Formula; Symmetry; Case; Theory; Remark; Result; experiment
ReMn3Sb2; P-4m2, tetragonal; -; DFT (r2SCAN); -; "largest atomic moment 3.93 μB; magnetisation 0.49 T; size of the spin polarisation at Fermi level 25 %; lead of parallel spins over the best other order -52 meV per magnetic atom"; -
KAlMo2O8 (potassium aluminum molybdate); P-3m1, trigonal; -; DFT (r2SCAN); -; "hole self-trapping energy 0.43 eV; depth of the self-trapped hole's level 1.70 eV"; -
YNiAl2; Cmcm, orthorhombic; -; DFT (r2SCAN); -; "density 4.72 g/cm³; energy above competing phases -39 meV/atom; cohesive energy 4.67 eV/atom; states at Fermi level 0.38 per eV per atom"; -
BaBr2·H2O; P2_1/m, monoclinic; -; DFT (r2SCAN); -; "density 4.10 g/cm³; energy above competing phases -7 meV/atom; cohesive energy 3.85 eV/atom"; BaBr2(H2O) (Pnma): density 4.18 g/cm³
IrBe; Cmcm; (010) surface; DFT (PBE); -; surface energy 2.18 J/m²; -
MgPt; Fm-3m; -; r²SCAN+rVV10; -; magnetic moment 0.00 μB per atom; -
GaAs grown in a hydrogen ambient (10^−1 bar, 900 °C, anion share 0.5) with Be at a doping level of 10^17.3 cm⁻³ and given a post-growth anneal at 725 °C; -; -; VASP (PBEsol); in holes, at the solubility limit; log10 of the doping limit per cm³ 20.77; -
CdBeSi2Se6; C222, orthorhombic; -; r²SCAN+rVV10; -; "density 4.59 g/cm³; cohesive energy 3.71 eV/atom"; -
Li2Sr3Ni3P2; R-3m, rhombohedral; -; DFT (r2SCAN); -; formation energy -0.65 eV per atom; -
NpCu2Ge2; I4/mmm, tetragonal; -; DFT (r2SCAN); -; magnetic moment 0.00 μB per atom; -
Cs3MgBrCl4; I4/mcm; -; DD-RSH-CAM with spin-orbit coupling; -; calculated excess of the least direct gap over the band gap by DD-RSH-CAM 0.00 eV; -
CuTe2Cl; P2_1/c, monoclinic; -; r²SCAN+rVV10; -; magnetic moment 0.00 μB per atom; -